rSCAN gives Sr<sub>2</sub>Ca (I4/mmm) a formation enthalpy of 0.01 eV atom⁻¹. LAK gives MnCuPt8 (P4/m) (remark: not the ground state; doubtful: it includes the strain energy of another functional's geometry) a formation enthalpy of -0.23 eV atom⁻¹. HSE predicts that Ba<sub>4</sub>SeS<sub>2</sub>Te (Pmmm) has a formation enthalpy of -2.19 eV atom⁻¹. MS1 predicts that TaZnGa<sub>2</sub> (P4/mmm) has a formation enthalpy of -0.12 eV atom⁻¹. OFR2 gives Ta2BP (P63/mmc) a formation enthalpy of -0.87 eV atom⁻¹. LAK predicts that PdNi<sub>2</sub>Ga (P4/mmm) (remark: doubtful: it includes the strain energy of another functional's geometry) has a formation enthalpy of -0.21 eV atom⁻¹. HSE gives Cu<sub>3</sub>Si<sub>2</sub> (R-3m) a formation enthalpy of 0.11 eV atom⁻¹. GGA-PBEsol gives CaYPS (R3m) a formation enthalpy of -1.87 eV atom⁻¹. GGA-PBEsol gives Ta5Pt (Cmmm) a formation enthalpy of -0.24 eV atom⁻¹. LDA gives MgScSi<sub>2</sub> (P4/mmm) a formation enthalpy of -0.40 eV atom⁻¹. GGA-PBEsol predicts that Cd<sub>3</sub>ZnTe<sub>4</sub> (Cm) has a formation enthalpy of -0.37 eV atom⁻¹. LDA predicts that Fe<sub>2</sub>CoMn<sub>3</sub> (P2/m) (remark: not the ground state; doubtful) has a formation enthalpy of -0.07 eV atom⁻¹. SevenNet-l3i5 (machine-learned potential) gives MgHe<sub>2</sub>TiF<sub>6</sub> (Fm-3m) a formation enthalpy of -2.79 eV atom⁻¹. r²SCAN predicts that Zr2Nb2VN5 (P3m1) has a formation enthalpy of -1.33 eV atom⁻¹. MACE-MPA-0 (machine-learned potential) predicts that lithium orthoantimonate (P-43n) has a formation enthalpy of -1.82 eV atom⁻¹. RPA@PBEsol gives Co<sub>2</sub>FeSn (P4/mmm) (remark: doubtful: it includes the strain energy of another functional's geometry) a formation enthalpy of 0.00 eV atom⁻¹.